{"compound": "triclinic CuCd2(PO4)2(001)", "space_group": "#2", "system": "top layer O, then O and Cd", "method": "r²SCAN", "displacement of surface oxygen atoms away from the middle of the slab [Å]": 0.01}
{"compound": "Sr2ZnTiS5", "space_group": "Cmc21", "system": "S vacancy, site 4a at 0 0.28 0.04, in the growth that favours it most", "method": "r2SCAN with HSE06 band edges", "remark": "further charges may be stable; By its imaginary polar vibration the perfect crystal would distort at 0 K, and these numbers are for the undistorted form", "midgap formation energy [eV]": 0.08}
{"compound": "SrPt3Al2", "space_group": "P6/mmm", "system": "neutral Al vacancy, Al-rich", "method": "r²SCAN", "formation energy E_f [eV]": 2.38}
{"compound": "monoclinic C12H6Li2O4(102)", "space_group": "#14", "system": "top layer 2 H, then O, from the bulk band edges", "method": "HSE", "electron affinity (EA) [eV]": 2.96}